According to DFT (r2SCAN), CaMg2P2 [P-3m1] has a mean atomic volume of 21.5 Å³/atom.

According to r2SCAN+U, Cl3 Mn1 Rb1 [Pm-3m, no. 221] has a mean atomic volume of 26.1 Å³/atom.